{"formula": "AlGaN2", "sg": "P3m1", "case": "(11-20) surface, 6.3 Å film", "xc": "WC", "remark": "doubtful: it includes the strain energy of another functional's geometry", "surface energy σ [J m⁻²]": 2.25}
{"formula": "WIr5Al4", "sg": "P4/mmm", "case": "(110) surface, 8.2 Å film", "xc": "r²SCAN+D3(BJ)-ATM", "surface energy σ [J m⁻²]": 2.74}
{"formula": "orthorhombic MnGdO₃ (001) surface", "sg": "Pnma", "case": "10.6 Å thick film", "xc": "DFT (PBEsol)", "remark": "not the ground state", "surface energy σ [J m⁻²]": 1.16}
{"formula": "cubic SnCaF₆ (001) surface", "sg": "Fm-3m", "case": "12.7 Å thick film", "xc": "DFT (PBEsol)", "surface energy σ [J m⁻²]": 0.31}
{"formula": "rhombohedral Sb₄Te₃ (11-20) surface", "sg": "R-3m", "case": "6.5 Å thick film", "xc": "BEEF-vdW", "surface energy σ [J m⁻²]": 0.40}
{"formula": "tetragonal Zr₄CN₃ (110) surface", "sg": "P4/mmm", "case": "4.6 Å thick film", "xc": "HSEsol", "remark": "doubtful: it includes the strain energy of another functional's geometry", "surface energy σ [J m⁻²]": 1.86}
{"formula": "orthorhombic ZnBaOS (110) surface", "sg": "Pca2₁", "case": "10.2 Å thick film", "xc": "r²SCAN+D4+SOC", "remark": "doubtful: it includes the strain energy of another functional's geometry", "surface energy σ [J m⁻²]": 0.55}
{"formula": "monoclinic Cu₅Pd₇ (100) surface", "sg": "C2/m", "case": "10.8 Å thick film", "xc": "DFT (r2SCAN)", "surface energy σ [J m⁻²]": 1.79}
{"formula": "monoclinic Ti₃Ca₂O₈ (110) surface", "sg": "C2/m", "case": "15.7 Å thick film", "xc": "hybrid DFT (HSE06)", "surface energy σ [J m⁻²]": 0.88}
{"formula": "Al5Se8", "sg": "F-43m", "case": "(001) surface, 10.4 Å film", "xc": "DFT (r2SCAN)", "surface energy σ [J m⁻²]": 0.11}
{"formula": "tetragonal Ga₅AgMg₄ (110) surface", "sg": "P4/mmm", "case": "6.3 Å thick film", "xc": "DFT (PBEsol)", "surface energy σ [J m⁻²]": 0.79}
{"formula": "tetragonal Hf₂ScSi₂ (100) surface", "sg": "P4/mbm", "case": "10.5 Å thick film", "xc": "TM", "remark": "doubtful: it includes the strain energy of another functional's geometry", "surface energy σ [J m⁻²]": 2.43}
{"formula": "NiS2", "sg": "Pnnm", "case": "(100) surface, 4.5 Å film", "xc": "DFT (PBEsol)", "surface energy σ [J m⁻²]": 0.81}
{"formula": "rhombohedral Sr₂P (11-20) surface", "sg": "R-3m", "case": "8.8 Å thick film", "xc": "MS-B86bl", "remark": "doubtful: it includes the strain energy of another functional's geometry", "surface energy σ [J m⁻²]": 0.54}
{"formula": "Ti2Co", "sg": "I4/mcm", "case": "(100) surface, 11.6 Å film", "xc": "SCAN+rVV10", "remark": "doubtful: it includes the strain energy of another functional's geometry", "surface energy σ [J m⁻²]": 2.64}
{"formula": "UHg2", "sg": "P6/mmm", "case": "(11-20) surface, 7.6 Å film", "xc": "DFT (PBEsol)", "surface energy σ [J m⁻²]": 1.10}